Computed values

At the r2SCAN level, an As dangling bond (backed by two Ga) with added SH near the interface of Al2O3 on As-terminated GaAs(001) (0.7 Å into the GaAs from interface 1, the upper As-terminated (001) face of GaAs against Al2O3) (remark: one site in one model; one charge is only metastable; a lower structure may be missing; the passivant doesn't stay bonded at the defect; the defect moves or rebonds away from this site; the same calculation in HSE06 missed its lab check) shows an E(+1/0) − E$_{V}$, with E$_{V}$ of GaAs of -0.80 eV.